First-principles data

orthorhombic CrIr5 (space group Cmmm, orthorhombic) by r²SCAN => magnetisation μ0M 0.15 T, spin polarization at the Fermi level 28 %
orthorhombic Ti6Zn5Ga (space group Cmmm, orthorhombic) by r²SCAN => magnetisation μ0M 0.006 T, spin polarization at the Fermi level 5 %
orthorhombic Cu2AlBr6 (space group Ibam, orthorhombic) by r²SCAN+rVV10 => magnetisation μ0M 0.045 T, spin polarization at the Fermi level -100 %
monoclinic KBeVTe3 (space group P2_1/m, monoclinic) by r²SCAN+rVV10 => magnetisation μ0M 0.14 T
monoclinic NaCoHfS3 (space group P2_1/m, monoclinic) by r²SCAN => magnetisation μ0M 0.20 T
rhombohedral Ta2CrCo3 (space group R-3m, rhombohedral) by r²SCAN => magnetisation μ0M 0.80 T, spin polarization at the Fermi level -22 %
tetragonal Sc4Zn (space group I4/mmm, tetragonal) by r²SCAN => magnetisation μ0M 0.28 T, spin polarization at the Fermi level 13 %
trigonal KSrVF6 (space group P-31c, trigonal) by r²SCAN+U => magnetisation μ0M 0.15 T
CrIrAl2 (space group Fm-3m) by r²SCAN => magnetisation μ0M 0.69 T, spin polarization at the Fermi level 70 %
rhombohedral Li3CeS3 (space group R-3, rhombohedral) by r²SCAN => magnetisation μ0M 0.080 T
Y5Ge2Bi (space group I4/mcm) by r²SCAN => magnetisation μ0M 0.10 T, spin polarization at the Fermi level 67 %
cubic TiMnCoRh (space group F-43m, cubic) by r²SCAN => magnetisation μ0M 1.07 T, spin polarization at the Fermi level 77 %